We ran r²SCAN on InGe3N3 (space group P6_3mc) and found that its heat of formation is 0.06 eV per atom.
When Ba2Al2O3(O2)2 (space group C2) (spin polarisation off) is calculated with r²SCAN, the heat of formation is -2.59 eV per atom.